Computed values

OH + H on Si(100)-(2×1), one each per dimer, OH same-side along the row, recoil ejection of Si from the surface, θ = 0° kick along the outward normal to Si, 14.11 eV, anchored by 4 Si-Si bonds, 3.26 Å below the highest atom, 1.18 nm² cell, 0 K, single trajectory by r²SCAN molecular dynamics → force on silicon directed back towards the surface at 5.57 fs 5.38 eV/Å, force on silicon directed back towards the surface at 11.74 fs 5.39 eV/Å, force on silicon directed back towards the surface at 17.58 fs 4.00 eV/Å, force on silicon directed back towards the surface at 25.47 fs 3.36 eV/Å, force on silicon directed back towards the surface at 34.33 fs 1.35 eV/Å, force on silicon directed back towards the surface at 44.18 fs 1.10 eV/Å